formula	symmetry	method	remark	total magnetic moment per atom [μB per atom]
calcium manganese bromide CaMn₂Br₆	Pnnm	r2SCAN+U+rVV10	-	0.00
copper oxide Cu₇O₈	Immm	r²SCAN	-	0.09
lithium dysprosium sulfide LiDyS₂	P3̄m1	r2SCAN+rVV10	4f moments left out	0.00
MgAg₂Sn intermetallic	I4/mmm	PBE	-	0.00
sodium tin selenide Na₄SnSe₄	P4̄3m	r2SCAN+rVV10	-	0.00
lithium chromium oxide (LiCrO₂)	P3m1	r2SCAN+U	-	0.00
CuCdBS3	Cm	HSEsol	-	0.00
RhSn₄ intermetallic	Im3̄m	r²SCAN	-	0.00
calcium manganese oxide Ca₂Mn₂O₅	Pbam	r2SCAN+U	-	0.00
Mn₂GeSe₄	P4̄2m	r²SCAN	-	0.00
NbVF6	P-1	r²SCAN	-	0.50
BaIn2P2	P63/mmc	PBE	-	0.00
Sr2ZrReO6	Pmc21	r²SCAN	-	0.00
lithium aluminum phosphide Li₃AlP₂	P4̄m2	LAK	-	0.00
GdMg₇ intermetallic	R3̄m	PBE	-	0.00
vanadium diiodide (VI₂)	Pbcn	r2SCAN+U+rVV10	-	1.00
Zn₃SeO₆	R3	r²SCAN	-	0.00
cadmium polonide (CdPo)	F4̄3m	r²SCAN	-	0.00
V₅Ga₄ intermetallic	P6₃/mcm	PBE	-	0.00
potassium barium oxide K₂BaO₂	Cc	HSE06	-	0.00
potassium iron fluoride K₃FeF₅	C2/c	r2SCAN+U	the magnetic order is undecided	0.44
AuTl2	Pnma	r²SCAN	-	0.00
hexagonal RuScSi	-	r²SCAN	-	0.00
iron indium oxide FeInO₃	R3m	r²SCAN	-	0.00